{"compound": "monoclinic CuAgCo", "space_group": "P21/m, No. 11", "system": "(010) slab, 6.7 Å film", "method": "GGA-PBE", "mean density of states in a window of roughly ±0.2 eV centred on EF [states/eV per atom]": 0.829, "spin polarization around the Fermi energy [%]": -66.59, "maximum local spin moment [μ_B]": 1.890}
{"compound": "Nb2STe3", "system": "sheet", "method": "GGA-PBE", "remark": "doubtful", "workfunction [eV]": 5.1}
{"compound": "monoclinic ordered In0.8Ga0.2Sb0.4As0.6", "space_group": "Cm, No. 8", "method": "MACE-MPA-0+D3(BJ) (machine-learned potential)", "Hill shear modulus [GPa]": 19.98, "aggregate Young's modulus Y (VRH) [GPa]": 53.05, "maximum phonon frequency at Γ (simulation cell) [cm-1]": 239.1, "ΔE_mix vs. Imm2 In4GaSb5 and Imm2 In4GaAs5 [meV per atom]": 7.069, "VRH Poisson's ratio": 0.328, "hardness (Vickers, empirical estimate) [GPa]": 3.017}
{"compound": "ZrN", "system": "(10-10) film, about 8 Å thick, with Ti for the outermost Zr", "method": "GGA-PBE", "mean density of states in a window of roughly ±0.2 eV centred on EF [states/eV per atom]": 0.378}
{"compound": "rhombohedral bismuth sesquioxide", "space_group": "R-3c, No. 167", "system": "(0001) slab, 9.2 Å film", "method": "HSE06@PBE", "calculated lowest direct band-gap energy E_dir [eV]": 3.163, "observed": "bulk Bi2O3 (β, tetragonal, P-421c): band gap 2.58 eV"}
{"compound": "δ-Al3Ni2", "system": "(0001) slab, 9.8 Å film", "method": "vdW-DF-C09", "remark": "doubtful: it includes the strain energy of another functional's geometry", "γ_surf [J/m2]": 2.1}
{"compound": "tetragonal TiNbBa2O6", "space_group": "P4/mmm, No. 123", "method": "PBEsol+U", "mean density of states in a window of roughly ±0.4 eV centred on EF [states/eV per atom]": 0.200}
{"compound": "EuGe2-type calcium disilicide", "system": "(11-20) slab, 11.6 Å film", "method": "GGA-PBEsol", "γ_surf [J/m2]": 0.9}
{"compound": "rhombohedral ordered Ge0.25Si0.75", "space_group": "R3m, No. 160", "system": "(11-20) slab, 7.8 Å film, hydrogen-capped", "method": "r²SCAN", "VBM depth below vacuum [eV]": 4.8}
{"compound": "A15 triniobium germanide", "system": "Bi-on-Ge substitution, 12.5% Bi", "method": "r²SCAN", "unit-cell parameter a [Å]": 5.173, "⟨dNN⟩ (dopant site, 12-fold coordination) [Å]": 2.978, "relative change in volume per atom [%]": 1.651}
{"compound": "rock-salt scandium(III) nitride", "system": "(110) slab, 16.0 Å film", "method": "HSE", "VBM depth below vacuum [eV]": 3.8}
{"compound": "cubic cesium silicofluoride", "space_group": "Fm-3m, No. 225", "system": "(110) slab, 6.3 Å film", "method": "DFT-LDA", "calculated lowest direct band-gap energy E_dir [eV]": 6.420}
{"compound": "titanium monosilicide", "system": "(010) film, about 8 Å thick, with Zr for the outermost Ti", "method": "GGA-PBE", "workfunction [eV]": 3.3}
{"compound": "hexagonal Hf2Ta2CN3", "space_group": "P-6m2, No. 187", "system": "Mo-on-Hf substitution, 1 in 8", "method": "GGA-PBE", "ΔE_sub [eV]": 2.6}
{"compound": "Sn3SSe5", "space_group": "R3", "system": "sheet, 2 layers", "method": "PBE+D3(BJ)", "average distance from each atom to its closest neighbor [Å]": 2.667, "thickness between the outermost atoms [Å]": 9.203, "average interlayer spacing [Å]": 5.993}
{"compound": "In3P2As", "space_group": "P-3m1", "system": "Cd substituting for In (next to 3 As and 3 P), 16.7% Cd", "method": "r²SCAN", "unit-cell parameter a [Å]": 3.907, "unit-cell edge length c [Å]": 9.710, "⟨dNN⟩ (dopant site, 6-fold coordination) [Å]": 2.803, "relative change in volume per atom [%]": -0.448}
{"compound": "LiAl", "space_group": "R-3m", "system": "Hg substituting for Al, under +2% of biaxial strain in the (111) plane, 1 in 16", "method": "GGA-PBE", "mean density of states in a window of roughly ±0.4 eV centred on EF [states/eV per atom]": 0.152}
{"compound": "hcp Ru", "space_group": "P63/mmc", "method": "GGA-PBEsol", "mean density of states in a window of roughly ±0.4 eV centred on EF [states/eV per atom]": 0.788}
{"compound": "hexagonal ordered TiSi0.5Ge0.5", "space_group": "P-6m2, No. 187", "system": "neutral Ge monovacancy, 36-atom cell", "method": "GGA-PBEsol", "mean density of states in a window of roughly ±0.4 eV centred on EF [states/eV per atom]": 0.679}
{"compound": "ordered HfTe1.75S0.25", "system": "sheet", "method": "r²SCAN", "electron affinity (EA) [eV]": 4.7}
{"compound": "monoclinic AgAu3", "space_group": "C2/m, No. 12", "system": "(010) slab, 8.6 Å film", "method": "MACE-MPA-0 (machine-learned potential)", "γ_surf [J/m2]": 0.9}
{"compound": "NiPdMn2", "system": "(110) film, about 8 Å thick (on the ordered crystal's own axes), with Co for the outermost Mn", "method": "GGA-PBEsol", "total magnetic moment per atom [μ_B/atom]": 1.6}
{"compound": "fcc titanium", "method": "GGA-PBE", "unit-cell parameter a [Å]": 4.109, "observed": "Ti (fcc, Fm-3m): a = 4.02 Å (film, nanostructure, nanocrystalline, initial growth stage, ion-beam sputtered)"}
{"compound": "rhombohedral Bi", "space_group": "R-3m", "system": "(0001) surface, 15.5 Å film", "method": "WC", "remark": "doubtful: it includes the strain energy of another functional's geometry", "γ_surf [J/m2]": 0.3, "observed": "Bi (phase not stated): mean surface energy 0.5 J/m² (513 K)"}